DFT results

## Ca-Pd-Zn compound Ca2Pd3Zn (R-3m), neutral Ca vacancy, supercell of 24 atoms
optB88-vdW results
density of states within about 0.4 eV of the Fermi level: 0.355 states/eV per atom

## pyrite IrO2
OFR2 results
density of states within about 0.4 eV of the Fermi level: 0.625 states/eV per atom

## cobalt nickel sulfide (Co5NiS8) (I-4m2), neutral Co vacancy (6-fold site), supercell of 28 atoms
r2SCAN+rVV10 results
density of states within about 0.4 eV of the Fermi level: 0.565 states/eV per atom

## Ba-Ag compound Ba5Ag3 (Fmmm), neutral Ba interstitial, supercell of 32 atoms
PBEsol results
density of states within about 0.4 eV of the Fermi level: 0.984 states/eV per atom

## C2SiV3 (P6_3/mmc), As at the Si position, 1/8 substitution
PBEsol results
density of states within about 0.4 eV of the Fermi level: 0.696 states/eV per atom

## zirconium iron phosphide (ZrFe4P2) (P4_2/mnm), neutral Fe vacancy, supercell of 28 atoms
PBEsol results
density of states within about 0.4 eV of the Fermi level: 1.014 states/eV per atom
spin polarisation near the Fermi level: -6.96 %
net spin moment of the cell: 10.19 μB
largest spin moment on one atom: 1.455 μB

## Ti4N2AsSb (P-6m2), Ge substituting for As, 1 in 4
HSE06 results
density of states within about 0.4 eV of the Fermi level: 0.366 states/eV per atom

## scandium titanium vanadium oxide (ScTi2VO6) (R3), neutral Sc vacancy, supercell of 40 atoms
r2SCAN results
density of states within about 0.4 eV of the Fermi level: 0.400 states/eV per atom
spin polarisation near the Fermi level: 37.03 %
net spin moment of the cell: 12.98 μB
largest spin moment on one atom: 2.116 μB

## Au-Ag-Bi compound Au4Ag3Bi (Pmma)
r2SCAN results
remark: doubtful
density of states within about 0.4 eV of the Fermi level: 0.263 states/eV per atom

## Sc-Pd-Cu compound Sc3Pd2Cu (P-3m1), Hf at the Sc position (next to 1 Cu and 7 Pd), 1/18 substitution
PBEsol results
density of states within about 0.4 eV of the Fermi level: 0.764 states/eV per atom

## lanthanum zinc silicide (LaZnSi) (P6_3/mmc)
r2SCAN+rVV10 results
density of states within about 0.4 eV of the Fermi level: 0.569 states/eV per atom

## barium ruthenium platinum oxide (BaRuPtO6) (P312), neutral O vacancy, supercell of 27 atoms
PBEsol results
density of states within about 0.4 eV of the Fermi level: 0.495 states/eV per atom
spin polarisation near the Fermi level: 22.03 %
net spin moment of the cell: 4.471 μB
largest spin moment on one atom: 1.061 μB

## calcium platinum zinc phosphide (Ca2Pt7ZnP3) (I-4m2), Pd at the Pt position (site 1 of 4), 1/14 substitution
HISS results
density of states within about 0.4 eV of the Fermi level: 0.220 states/eV per atom

## titanium gallium germanide (Ti4GaGe7) (C2)
HISS results
density of states within about 0.4 eV of the Fermi level: 0.211 states/eV per atom

## TaMo (P4mm)
HSE12s results
density of states within about 0.4 eV of the Fermi level: 0.607 states/eV per atom

## Y-Fe-In compound YFeIn5 (P4/mmm)
r2SCAN results
density of states within about 0.4 eV of the Fermi level: 0.374 states/eV per atom
largest spin moment on one atom: 2.592 μB

## Y-Pd-In compound YPd9In2 (P4/mmm)
r2SCAN+SOC results
density of states within about 0.4 eV of the Fermi level: 0.649 states/eV per atom

## AsB4NP2 (Cm), Zn at the B position (next to 3 As and 1 P), 1/16 substitution
r2SCAN results
density of states within about 0.4 eV of the Fermi level: 0.045 states/eV per atom

## Ti-Sn compound Ti2Sn (P6_3/mmc), Zn at the Sn position, 1/12 substitution
r2SCAN results
density of states within about 0.4 eV of the Fermi level: 0.829 states/eV per atom

## L10 AuCu (P4/mmm), Ge at the Au position, 12.5% Ge doping
r2SCAN results
density of states within about 0.4 eV of the Fermi level: 0.300 states/eV per atom

## Fe4Pt5Ni4 (P-1), neutral Fe-on-Pt antisite (next to 4 Fe and 8 Pt), 26-atom cell
PBEsol results
density of states within about 0.4 eV of the Fermi level: 1.017 states/eV per atom
spin polarisation near the Fermi level: -45.63 %
net spin moment of the cell: 34.03 μB
largest spin moment on one atom: 2.913 μB

## Mg9InGa2 (P4/mmm)
PBEsol results
density of states within about 0.4 eV of the Fermi level: 0.393 states/eV per atom

## Bi2GeTeY4 (P2/m), neutral Bi vacancy (site 1 of 2), supercell of 32 atoms
optPBE-vdW results
density of states within about 0.4 eV of the Fermi level: 0.297 states/eV per atom

## NOZn2Zr4 (Amm2)
LDA results
density of states within about 0.4 eV of the Fermi level: 0.502 states/eV per atom